DFT results

## KBiSTe (space group R3m), R3m order with 50% unlike pairs
PET-OMAD-S+D3(BJ) (machine-learned potential) results
energy difference ΔE with respect to the R3m arrangement having 33% dissimilar-atom pairs: 13.44 meV/atom

## Bi1 K1 S1 Se1 (space group Cm, no. 8)
DFT-PBEsol results
energy difference ΔE with respect to the R3m arrangement having 33% dissimilar-atom pairs: 4.491 meV/atom